{"formula": "Cu substituting for Al at the coincidence interface of RuAl(110) with Ti-terminated TiN(111)", "case": "one solute atom per 1.64 nm², matched at 13:21 surface cells, rotated by 11.3°, TiN strained by 1.7% and -1.2%", "xc": "DFT (r2SCAN)", "remark": "not checked against measurements; an idealized interface, with no sites tried inside the TiN; the conductor would break within itself first", "free-surface segregation energy (substitutional, bulk RuAl reference, solute on the RuAl fracture face, negative = binding) [eV]": -0.28}
{"formula": "Cu substituting for Al at the metastable form of the coincidence interface of RuAl(110) with O-terminated α-quartz SiO2(0001)", "case": "1 solute per 1.26 nm², 10:6 surface unit cell match, twist angle 0°, SiO2 strain 1.1% and -1%", "xc": "DFT (r2SCAN)", "remark": "not checked against measurements; an idealized interface, with no sites tried inside the SiO2; the partner has distorted; the clean interface may be only metastable; may not be fully relaxed; the host has moments that may be an artifact; the interface was relaxed in a higher electronic state; the conductor would break within itself first; the fracture surfaces are metastable; the bare oxygen-rich face may have a lower form", "free-surface segregation energy (substitutional, bulk RuAl reference, solute on the RuAl fracture face, negative = binding) [eV]": -1.19}
{"formula": "substitutional P on Al sites at the RuAl(110)/3C-SiC(111) interface (Si-terminated SiC)", "case": "1 solute per 1.64 nm², 13:20 surface unit cell match, twist angle 16.1°, SiC strain 0.8% and -1.3%", "xc": "DFT (r2SCAN)", "remark": "not checked against measurements; an idealized interface, with no sites tried inside the SiC; the host has moments that may be an artifact; includes a transfer of charge that parted faces wouldn't have", "energy change on moving a substitutional solute atom from bulk RuAl to the SiC fracture surface [eV]": 1.25}